Q: What does HSEsol give for tetragonal Ti4Ga5Sn (110) (space group P4/m) (9.0 Å thick layer)?
A: The calculated energy gap is 0.0 eV.